{"formula": "TiMo4", "sg": "R-3m", "xc": "r²SCAN+rVV10", "electronic DOS in a window of about ±0.2 eV centered on the Fermi energy [states/eV per atom]": 0.495}
{"formula": "CsGaH4 (100) surface", "sg": "Pnma", "case": "14.8 Å slab", "xc": "vdW-DF3-opt2", "remark": "doubtful: it includes the strain energy of another functional's geometry", "E_surf [J m⁻²]": 0.23}
{"formula": "Hf2CoGe2 (100) surface", "sg": "P4/mbm", "case": "12.4 Å slab", "xc": "r²SCAN+rVV10", "E_surf [J m⁻²]": 2.05}
{"formula": "SrTeH6", "sg": "C2/m", "xc": "DFT-HSE06", "theoretical VBM–CBM gap [eV]": 2.17}